{"compound": "fluorinated monoclinic HfO2(-111), with 18.3 F per nm²", "system": "recoil ejection of F from the surface, kick 25° from the outward normal at a random open azimuth to the F atom, which has 1 F-Hf bond to the surface and is outermost, 1.31 nm² cell at 0 K, one trajectory after a recoil of 8.179 eV", "method": "r²SCAN molecular dynamics", "outward normal displacement of F at t = 7.25 fs [angstrom]": 0.56, "outward normal displacement of F at t = 14.62 fs [angstrom]": 1.04, "outward normal displacement of F at t = 23.4 fs [angstrom]": 1.51, "outward normal displacement of F at t = 35.52 fs [angstrom]": 2.06, "outward normal displacement of F at t = 47.24 fs [angstrom]": 2.53}